Simulation summary

## B2CaIr2 [Fddd]
DFT (PBE) results
formation energy: -0.68 eV/atom

## YbLuAu2 [Fm-3m]
DFT (PBE) results
formation energy: -0.83 eV/atom

## MgO4Pt2 [I4_1/a], NM calculation
r2SCAN meta-GGA results
formation energy: -1.22 eV/atom

## Au4ThU [P6/mmm]
r2SCAN meta-GGA results
formation energy: -0.63 eV/atom

## LuZn2 [Fd-3m]
r2SCAN meta-GGA results
formation energy: -0.36 eV/atom

## ZrNb3 [Fm-3m]
DFT (PBE) results
formation energy: 0.08 eV/atom

## Zr2TiS6 [P-31m]
r2SCAN+rVV10 results
formation energy: -1.68 eV/atom

## Sc2Te3 [Fddd]
r2SCAN+rVV10 results
formation energy: -1.44 eV/atom

## TiNbAlB6 [P-6m2]
r2SCAN meta-GGA results
formation energy: -0.63 eV/atom

## ClI2Rb [Pnma]
DFT (PBE) results
formation energy: -0.97 eV/atom

## Co9Cu2Ni6Y2 [P6_3/mmc]
r2SCAN meta-GGA results
formation energy: -0.11 eV/atom

## Lu2Au [P-62m], no spin
r2SCAN meta-GGA results
formation energy: -0.65 eV/atom